At the HSE06 level, a Ge dangling bond backed by two Si and one Ge near the interface of SiO2 on relaxed Si0.25Ge0.75(001) (1.4 Å into the Si0.25Ge0.75 from interface 1, total charge +1, reaction: Ge-H + H in a bond of the channel → bare Ge + H2) (remark: one path at one site in one model; this method missed its lab check) shows a transition state energy (ETS) with respect to the isolated neutral DB, gaseous H2 and a hole at the Si0.25Ge0.75 valence band edge of 1.08 eV and a relative energy of the final state (zero = isolated neutral dangling bond + H2 gas + hole at EV of Si0.25Ge0.75) of 0.19 eV.